According to MACE-MPA-0+D3(BJ) (machine-learned potential), rhombohedral gallium aluminum phosphide (GaAl6P7) [R3m, no. 160] (+3% [1-100] uniaxial strain, lateral dimensions fixed) has an elastic strain energy of 9.340 meV/atom and a stress along the uniaxial loading direction (positive for tension) of 4.878 GPa.

At the PET-OMAD-S+D3(BJ) (machine-learned potential) level, monoclinic tantalum niobium oxide (TaNbO5) [P2/m, no. 10] ((010) biaxial strain, ε = -0.5%) shows an elastic strain energy of 0.964 meV/atom and a mean in-plane normal stress in the tension-positive convention of -2.577 GPa.

According to PET-OMAD-S (machine-learned potential), MgCu2-type CaAl2 ((001) biaxial strain, ε = +2%) has an elastic strain energy of 5.774 meV/atom and a mean in-plane normal stress in the tension-positive convention of 2.138 GPa.

At the PET-OMAD-S (machine-learned potential) level, orthorhombic Ag-Cu-Sn compound AgCu5Sn2 [Pmm2, no. 25] ((001) biaxial strain, ε = -0.8%) shows an elastic strain energy of 0.744 meV/atom and a mean in-plane normal stress in the tension-positive convention of -1.024 GPa.

According to MACE-MPA-0 (machine-learned potential), orthorhombic aluminum zirconium oxide (Al2ZrO5) [Cmcm, no. 63] ([100], [001] shear strain component = +3.38%) has an elastic strain energy of 4.195 meV/atom and a shear component of the stress tensor of 3.431 GPa.

According to PET-OMat-S (machine-learned potential), monoclinic scandium aluminum oxide (ScAlO3) [C2/m, no. 12] ((001) biaxial strain, ε = -1.5%) has an elastic strain energy of 5.148 meV/atom and a mean in-plane normal stress in the tension-positive convention of -5.212 GPa.

At the CHGNet 0.3.0 (machine-learned potential) level, rock-salt SrTe [Fm-3m] (-2.4% biaxial strain in the (111) plane) shows an elastic strain energy of 2.806 meV/atom and a mean in-plane normal stress in the tension-positive convention of -0.564 GPa.

According to PET-OMat-S (machine-learned potential), rhombohedral yttrium scandium aluminum nitride (Y2ScAlN4) [R-3m, no. 166] ((10-10) biaxial strain, ε = +1.5%) has an elastic strain energy of 5.298 meV/atom and a mean in-plane normal stress in the tension-positive convention of 4.486 GPa.

At the PET-OMAD-S (machine-learned potential) level, monoclinic Hf3CN2 [P2/m, no. 10] ((100) biaxial strain, ε = +2%) shows an elastic strain energy of 13.80 meV/atom and a mean in-plane normal stress in the tension-positive convention of 9.200 GPa.

At the MACE-MPA-0 (machine-learned potential) level, hexagonal platinum silicide (Pt2Si3) [P6_3/mmc, no. 194] ((0001) biaxial strain, ε = -0.8%) shows an elastic strain energy of 1.773 meV/atom and a mean in-plane normal stress in the tension-positive convention of -2.222 GPa.

At the PBEsol level, Ti2TaNbRu4 [P4/mmm] (+2% biaxial strain in the (001) plane, other dimensions held) shows an elastic strain energy of 19.54 meV/atom and a mean in-plane normal stress in the tension-positive convention of 9.807 GPa.

According to PET-OMat-S (machine-learned potential), Li6CoMnN4 [I222] (-0.75% biaxial strain in the (001) plane) has an elastic strain energy of 0.858 meV/atom and a mean in-plane normal stress in the tension-positive convention of -2.020 GPa.